DFT results

When the gas-phase dissociative ionization e⁻ + AsCl2(SMe) → AsCl(SMe) + Cl⁺ + 2 e⁻ is calculated with ωB97M-V//ωB97X-D3(BJ) (remark: not checked against measurements), the thermodynamic energy threshold E_thr at 0 K is 16.18 eV.
When the gas-phase ion-pair formation e⁻ + InMe(O2CH) → InMe⁺ + O2CH⁻ + e⁻ is calculated with r2SCAN-D4//ωB97X-D3(BJ) (remark: not checked against measurements), the thermodynamic energy threshold E_thr at 0 K is 7.00 eV.
We ran ωB97M-V//ωB97X-D3(BJ) on the gas-phase dissociative electron attachment e⁻ + SiCl(OH)3 → Si(OH)3⁻ + Cl (remark: not checked against measurements) and found that its thermodynamic energy threshold E_thr at 0 K is 3.72 eV.
We ran B2GP-PLYP-D3(BJ)//ωB97X-D3(BJ) on the gas-phase ion-pair formation e⁻ + Ru(CO)3(thf) → Ru(CO)3⁻ + THF⁺ + e⁻ (thf: tetrahydrofuran) (remark: not checked against measurements) and found that its thermodynamic energy threshold E_thr at 0 K is 8.78 eV.
We ran r2SCAN-D4//ωB97X-D3(BJ) on the gas-phase dissociative ionization e⁻ + Mo(CO)4(SMe2) → Mo(CO)4 + Me2S⁺ + 2 e⁻ (remark: not checked against measurements) and found that its thermodynamic energy threshold E_thr at 0 K is 9.83 eV.
When the gas-phase dissociative electron attachment e⁻ + CrO2H(OiPr) → Cr(O)H(OiPr)⁻ + O is calculated with r2SCAN-D4//ωB97X-D3(BJ) (remark: not checked against measurements; the double hybrid and the other functionals disagree), the thermodynamic energy threshold E_thr at 0 K is 4.02 eV.
We ran PBE0-D3(BJ)//ωB97X-D3(BJ) on the gas-phase ion-pair formation e⁻ + MgEt(NH2) → Mg(NH2)⁻ + C2H5⁺ + e⁻ (remark: not checked against measurements) and found that its thermodynamic energy threshold E_thr at 0 K is 9.41 eV.
When OsBr(g) + e⁻ → Os(g) + Br⁻(g) is calculated with r2SCAN-D4//ωB97X-D3(BJ) (remark: not checked against measurements; includes a large, rough spin-orbit shift), the thermodynamic energy threshold E_thr at 0 K is 0.08 eV.